Simulation summary

Crystal; System; Theory; Remark; Stretched C-H bond length in the TS geometry (bond breaking) [angstrom]; Rigid-slab imaginary frequency at the first-order saddle point, given as a positive number [cm-1]; Total net Bader charge of the adsorbed species in the TS geometry [e]; ZPVE correction to the forward barrier height [eV]
elementary step N(CH3)3* → CH3N(CH2)CH3* + H* on D0₂₃-type ZrAl3(110) with Al termination; -; rev-vdW-DF2; -; 1.52; 1328; -0.78; -0.19
the reaction CH3CNHCH2* → CH3CNHCH* + H* on Co/Si-terminated CoSi2(110); -; rev-vdW-DF2; -; 1.66; 694; -1.27; -0.18
conversion of the ring species cyclo[CH(CH3)CH2CH2CH2CH2]* to cyclo[C(CH3)CH2CH2CH2CH2]* with release of H* onto Rh(100); -; rev-vdW-DF2; -; 1.51; 807; 0.02; -0.16
reaction Ir(C2H4)2(acac)* → Ir(CH3C(O)CC(CH3)O)(C2H4)2* + H* on Ir(211) precovered with 6.6 CH3 per nm²; 1.82 nm² cell, acac: acetylacetonate; rev-vdW-DF2; "the barrier may be far too high, as the path may not begin at the reactant's lowest pose; DFT didn't follow the whole path"; 1.48; 627; -0.06; -0.22
reaction Cu(P(CH3)3)(Cp)* → Cu(cyclo[CCHCHCHCH])(P(CH3)3)* + H* on Cu(111); -; rev-vdW-DF2; -; 1.77; 1024; -0.18; -0.16
loss of one H atom from adsorbed CH3CH(CH3)OH to the Mo(110) surface, leaving CH3C(CH3)OH* and H*, at a bromine precoverage of 5.3 atoms per nm²; 1.12 nm² cell; rev-vdW-DF2; the layer rearranges into a higher form than its reference, and a lower one may exist; 1.72; 776; -0.29; -0.21
the reaction Ru(Me-amd)2(CO)2* → Ru(CH3NC(CH3)NCH2)(Me-amd)(CO)2* + H* on Ru(0001) precovered with 5.0 CH3 per nm²; 1.59 nm² cell, Me-amd: N,N'-dimethylacetamidinate; rev-vdW-DF2; -; 1.49; 900; -1.20; -0.19
conversion of the ring species cyclo[C(CH3)CH2CH2CH2CH2]* to cyclo[C(CH3)CH2CH2CH2CH]* with release of H* onto Hf/N-terminated HfN(100); -; rev-vdW-DF2; -; 1.83; 638; -0.71; -0.14